Calculations on Sr2Sc2Bi2S (I4/mmm, No. 139) with r2SCAN+rVV10 yield a reflectance at 450 nm of 39 %, a reflectance at 550 nm of 36 %, a reflectance at 633 nm of 36 % and a reflectance at 650 nm of 35 %. With DFT (r2SCAN), we obtain for FeNi6As (P4/mmm) a G-modulus of 81.1 GPa, a Young's modulus of 214 GPa, a Poisson ratio (ν) of 0.32, a ρ_calc of 9.05 g cm⁻³, a B of 196 GPa and a universal elastic anisotropy (A_U) of 0.24. Calculations on NaTlO2 (R-3m, No. 166) with DFT (r2SCAN) yield a bulk modulus B_0 of 89 GPa. With DFT (r2SCAN), we obtain for CsNaPdH2 (I4mm, No. 107) an energy above the convex hull of 81 meV/atom, a cohesion energy of 2.34 eV atom⁻¹ and a ρ_calc of 3.90 g cm⁻³. With r2SCAN+rVV10, we obtain for GdInI (P-3m1, No. 164) a d_NN(In–In) of 2.77 Å, a shortest Gd–In distance of 3.10 Å and a shortest Gd–I distance of 3.21 Å. With DFT (r2SCAN), we obtain for Ba3Cu3Si2 (R-3m) an electric field gradient V_zz at Cu of -6.68 ×10²¹ V/m², an EFG asymmetry parameter η at the Cu site of 0.17, a magnitude of the Cu quadrupole coupling constant of 35.6 MHz, a highest pure quadrupole resonance frequency of copper of 17.9 MHz, an electric field gradient V_zz at Si of -0.08 ×10²¹ V/m² and an EFG asymmetry parameter η at the Si site of 0.00. With DFT (r2SCAN), we obtain for MnRh3Zn3 (R-3m, No. 166) a real part of the dielectric function at 633 nm of -0.16 and an ε_2 at 633 nm of 24. Calculations on LaPtZnAl2 (P4/nmm, No. 129) with DFT (r2SCAN) yield a C11 of 151 GPa, a C12 of 54.1 GPa, a C13 of 80.6 GPa, a C33 of 145 GPa, a C44 of 47.0 GPa and a C66 of 25.5 GPa. Calculations on Sc2CI2 (P-3m1, No. 164) with hybrid DFT (HSE06) yield a calculated band-gap energy of 0.7 eV. With DFT (r2SCAN), we obtain for Ba2RhPd (P2_1/m, No. 11) a ΔH_f of -0.3 eV atom⁻¹. Calculations on NpNi2Ge2 (I4/mmm) with DFT (r2SCAN) yield a ρ_calc of 10.3 g cm⁻³. Calculations on Ti8Al3 (C2/m) with DFT (r2SCAN) yield a bulk modulus B_0 of 111 GPa. Calculations on Li3PaPu3S8 (R-3m, No. 166) with DFT (r2SCAN) yield a shortest Pa–S distance of 2.70 Å, a shortest Li–S distance of 2.77 Å and a shortest Pu–S distance of 2.79 Å. Calculations on Ta2Ru5Si (Pbam, No. 55) with DFT (r2SCAN) yield a real part of the dielectric function at 633 nm of 15 and an ε_2 at 633 nm of 21. Calculations on GaCr2Se4 (Fd-3m, No. 227) with DFT (r2SCAN) yield a ΔH_f of -0.8 eV atom⁻¹. With DFT (r2SCAN), we obtain for Zr2Pd2Al (C2/c, No. 15) a ΔH_f of -0.7 eV atom⁻¹.